Calculated properties

| compound | case | theory | remark | vertical level above valence band of orthorhombic HfO2 (charge 0 to +1) [eV] | relaxation energy after the vertical transition (charge 0 to +1) [eV] | mass-weighted displacement ΔQ between the charge states (+1/0) [amu^½ Å] |
|---|---|---|---|---|---|---|
| near-interface H interstitial in the o-HfO₂(100)/a-SiO₂ stack | amorphous SiO₂ layer, 0.9 Å away from interface 1, bonded to 1 oxygen when the charge is +1 and to 1 silicon when it is -1 | hybrid DFT (HSE06) | one site in one model; a metastable level; the H stays a proton, with its electrons on the stack's own atoms; this method missed its lab check; includes rebonding | 3.80 | 1.97 | 5.7 |